{"formula": "clean Mo(110) vs. amorphous SiO₂ with 4.1 OH/nm²", "case": "initial uptake of dichlorobis(cyclopentadienyl)hafnium with no inhibitor, P_prec = 10 Pa", "xc": "transition-state theory on r2SCAN+rVV10 (no better than guessing on published processes)", "remark": "this method missed its lab check on sticking probabilities; first steps on ideal surfaces, not a film's selectivity; one patch of a glass that a learned potential made; the reference surface relaxed to a lower form; the slab has a lower form; this approach missed its lab check on selectivity; uptake on Mo(110) may be too high; uptake on SiO2 may be too low", "log10 of the uptake rate ratio of Mo(110) to SiO₂ at 250 °C": 3.0, "log10 of the uptake rate ratio of Mo(110) to SiO₂ at 350 °C": 3.6}